Simulation summary

HSE06 predicts that RbPbThF₇ [P2₁/m, no. 11] has a computed bandgap of 6.67 eV.